{"formula": "(101) face of alpha-cristobalite SiO2 carrying 4.9 hydroxyls per square nanometre as single silanols", "case": "C atom (in C2H5F4W; bonded to 2 H, C and W) of the adsorbed product of the step O-WF5* + BEt3 → O-WEtF4* + BEt2F (earlier: WF6 binds at O-H and loses F as HF), coverage 0.61 per nm²", "xc": "r2SCAN ΔSCF on r2SCAN+rVV10 geometries", "remark": "its lab check passed, but had no case like this; the product may have lower forms", "binding energy Eb of the carbon 1s level with respect to the vacuum level of the surface without adsorbates (calibrated to one measured line) [eV]": 290.00}
{"formula": "Hf_Si in NiSi(111) (Ni/Si-terminated, site depth 0.3 Å)", "case": "axes b < a < c", "xc": "r2SCAN+rVV10 on rescaled rev-vdW-DF2 geometries", "remark": "the same calculation in rev-vdW-DF2 missed its lab check on pure metals", "energy to replace one silicon atom with hafnium using the elemental solids as reservoirs [eV]": -0.36, "seg. energy (ref. like site at depth 4.9 Å, negative favors this site) [eV]": -0.89}